formula, symmetry, system, theory, remark, result
beta-Ga2O3, C2/m, "Ta on Ga's site, octahedral Ga site, charge +2, no free-carrier scattering, 1e20 defects/cm³", PBEsol (partly with r²SCAN force constants) + T-matrix and Boltzmann transport, the same calculation in r2SCAN missed its lab check on dopants that give free carriers; the defect's scattering is probably a little low, mean phonon-defect scattering rate τ⁻¹ at a frequency of 1.5 THz 9.5 ns⁻¹; mean phonon-defect scattering rate τ⁻¹ at a frequency of 2 THz 100 ns⁻¹; mean phonon-defect scattering rate τ⁻¹ at a frequency of 3 THz 150 ns⁻¹; mean phonon-defect scattering rate τ⁻¹ at a frequency of 4 THz 88 ns⁻¹; mean phonon-defect scattering rate τ⁻¹ at a frequency of 6 THz 86 ns⁻¹
4H-SiC, P63mc, "Ge on C's site, 4H polytype, hexagonal (h) C site, charge +1, 1 unpaired electron, no free-carrier scattering, 1e20 defects/cm³", HSE06 (partly with r²SCAN force constants) + T-matrix and Boltzmann transport, "the same calculation in r2SCAN missed its lab check on dopants that give free carriers; the defect's scattering is probably a little low; leaves out scattering by the defect's spin or reorientation; rough, as its electronic state depends on the k-points; the force constants are rough", mean phonon-defect scattering rate τ⁻¹ at a frequency of 2 THz 1.8 ns⁻¹; mean phonon-defect scattering rate τ⁻¹ at a frequency of 3 THz 15 ns⁻¹; mean phonon-defect scattering rate τ⁻¹ at a frequency of 4 THz 170 ns⁻¹; mean phonon-defect scattering rate τ⁻¹ at a frequency of 6 THz 230 ns⁻¹; mean phonon-defect scattering rate τ⁻¹ at a frequency of 8 THz 170 ns⁻¹; mean phonon-defect scattering rate τ⁻¹ at a frequency of 12 THz 130 ns⁻¹
AlN, -, "Bi substituting for Al, [defect] = 1×10²⁰ cm⁻³, q = +2, ignoring scattering from mobile carriers", r²SCAN + T-matrix and Boltzmann transport, this method missed its lab check on dopants that give free carriers; the defect's scattering is probably a little low, mean phonon-defect scattering rate τ⁻¹ at a frequency of 2 THz 16 ns⁻¹; mean phonon-defect scattering rate τ⁻¹ at a frequency of 3 THz 720 ns⁻¹; mean phonon-defect scattering rate τ⁻¹ at a frequency of 4 THz 210 ns⁻¹; mean phonon-defect scattering rate τ⁻¹ at a frequency of 6 THz 70 ns⁻¹; mean phonon-defect scattering rate τ⁻¹ at a frequency of 8 THz 110 ns⁻¹; mean phonon-defect scattering rate τ⁻¹ at a frequency of 12 THz 110 ns⁻¹
bixbyite In2O3, -, "Al substituting for In, In site with S6 symmetry, charge state +2, free-carrier scattering neglected, defect concentration 1 × 10²⁰ cm⁻³", PBEsol (partly with r²SCAN force constants) + T-matrix and Boltzmann transport, "the same calculation in r2SCAN missed its lab check on dopants that give free carriers; the defect's scattering is probably a little low; rough, as an atom is too loosely held to be harmonic", mean phonon-defect scattering rate τ⁻¹ at a frequency of 0.5 THz 0.20 ns⁻¹; mean phonon-defect scattering rate τ⁻¹ at a frequency of 1 THz 4.2 ns⁻¹; mean phonon-defect scattering rate τ⁻¹ at a frequency of 1.5 THz 35 ns⁻¹; mean phonon-defect scattering rate τ⁻¹ at a frequency of 2 THz 84 ns⁻¹; mean phonon-defect scattering rate τ⁻¹ at a frequency of 3 THz 110 ns⁻¹; mean phonon-defect scattering rate τ⁻¹ at a frequency of 4 THz 110 ns⁻¹
α-Al2O3, "R-3c, No. 167", "Ba substituting for Al, off-centre Ba configuration, q = -1, n_def = 1 × 10^20 cm^-3, phonon–electron scattering omitted", HSE06 (partly with r²SCAN force constants) + T-matrix and Boltzmann transport, the same calculation in r2SCAN missed its lab check on dopants that give free carriers; the defect's scattering is probably a little low, mean phonon-defect scattering rate τ⁻¹ at a frequency of 2 THz 3.1 ns⁻¹; mean phonon-defect scattering rate τ⁻¹ at a frequency of 3 THz 37 ns⁻¹; mean phonon-defect scattering rate τ⁻¹ at a frequency of 4 THz 400 ns⁻¹; mean phonon-defect scattering rate τ⁻¹ at a frequency of 6 THz 170 ns⁻¹; mean phonon-defect scattering rate τ⁻¹ at a frequency of 8 THz 190 ns⁻¹; mean phonon-defect scattering rate τ⁻¹ at a frequency of 12 THz 270 ns⁻¹
zinc-blende GeSi, -, "Sn substituting for Si, ordered approximant, 1×10²⁶ neutral defects/m³", r²SCAN + T-matrix and Boltzmann transport, "this method missed its lab check; the real, disordered material conducts heat much less well", mean phonon-defect scattering rate τ⁻¹ at a frequency of 0.5 THz 0.017 ns⁻¹; mean phonon-defect scattering rate τ⁻¹ at a frequency of 1 THz 0.37 ns⁻¹; mean phonon-defect scattering rate τ⁻¹ at a frequency of 1.5 THz 3.8 ns⁻¹; mean phonon-defect scattering rate τ⁻¹ at a frequency of 2 THz 74 ns⁻¹; mean phonon-defect scattering rate τ⁻¹ at a frequency of 3 THz 61 ns⁻¹; mean phonon-defect scattering rate τ⁻¹ at a frequency of 4 THz 39 ns⁻¹
C, Fd-3m, "Fe on C's site, neutral, 1e20 defects/cm³", HSE06 (partly with r²SCAN force constants) + T-matrix and Boltzmann transport, "the same calculation in r2SCAN missed its lab check; from a small supercell, whose images affect the defect strongly", mean phonon-defect scattering rate τ⁻¹ at a frequency of 4 THz 0.99 ns⁻¹; mean phonon-defect scattering rate τ⁻¹ at a frequency of 6 THz 11 ns⁻¹; mean phonon-defect scattering rate τ⁻¹ at a frequency of 8 THz 320 ns⁻¹; mean phonon-defect scattering rate τ⁻¹ at a frequency of 12 THz 84 ns⁻¹; mean phonon-defect scattering rate τ⁻¹ at a frequency of 16 THz 100 ns⁻¹; mean phonon-defect scattering rate τ⁻¹ at a frequency of 24 THz 110 ns⁻¹
BN, F-43m, "Zn on B's site, charge +1, 2 unpaired electrons, no free-carrier scattering, 1e20 defects/cm³", r²SCAN + T-matrix and Boltzmann transport, "this method missed its lab check on dopants that give free carriers; the defect's scattering is probably a little low; leaves out scattering by the defect's spin or reorientation; rough, as its spin state depends on the k-points; sensitive to a small gap between the defect's levels", mean phonon-defect scattering rate τ⁻¹ at a frequency of 3 THz 1.1 ns⁻¹; mean phonon-defect scattering rate τ⁻¹ at a frequency of 4 THz 5.4 ns⁻¹; mean phonon-defect scattering rate τ⁻¹ at a frequency of 6 THz 360 ns⁻¹; mean phonon-defect scattering rate τ⁻¹ at a frequency of 8 THz 220 ns⁻¹; mean phonon-defect scattering rate τ⁻¹ at a frequency of 12 THz 130 ns⁻¹; mean phonon-defect scattering rate τ⁻¹ at a frequency of 16 THz 120 ns⁻¹
OZn, -, "Cd substituting for Zn, defect conc. 1E20/cm³, charge 0", r²SCAN + T-matrix and Boltzmann transport, this method missed its lab check; the longest shear waves are probably too slow, mean phonon-defect scattering rate τ⁻¹ at a frequency of 0.5 THz 0.028 ns⁻¹; mean phonon-defect scattering rate τ⁻¹ at a frequency of 1 THz 0.56 ns⁻¹
MgO, -, "As substituting for O, charge state q = 0, spin S = 1/2, defect density 1×10²⁰ cm⁻³", r²SCAN + T-matrix and Boltzmann transport, this method missed its lab check; leaves out scattering by the defect's spin or reorientation, mean phonon-defect scattering rate τ⁻¹ at a frequency of 2 THz 2.6 ns⁻¹; mean phonon-defect scattering rate τ⁻¹ at a frequency of 3 THz 19 ns⁻¹; mean phonon-defect scattering rate τ⁻¹ at a frequency of 4 THz 110 ns⁻¹; mean phonon-defect scattering rate τ⁻¹ at a frequency of 6 THz 290 ns⁻¹; mean phonon-defect scattering rate τ⁻¹ at a frequency of 8 THz 200 ns⁻¹; mean phonon-defect scattering rate τ⁻¹ at a frequency of 12 THz 280 ns⁻¹
zinc-blende AlAs, F-43m, "H on As's site, neutral, H relaxed off the site, like an interstitial beside a vacancy, 1e20 defects/cm³", HSE06 (partly with r²SCAN force constants) + T-matrix and Boltzmann transport, the same calculation in r2SCAN missed its lab check, mean phonon-defect scattering rate τ⁻¹ at a frequency of 0.5 THz 0.079 ns⁻¹; mean phonon-defect scattering rate τ⁻¹ at a frequency of 1 THz 1.5 ns⁻¹; mean phonon-defect scattering rate τ⁻¹ at a frequency of 1.5 THz 11 ns⁻¹; mean phonon-defect scattering rate τ⁻¹ at a frequency of 2 THz 60 ns⁻¹; mean phonon-defect scattering rate τ⁻¹ at a frequency of 3 THz 76 ns⁻¹; mean phonon-defect scattering rate τ⁻¹ at a frequency of 4 THz 91 ns⁻¹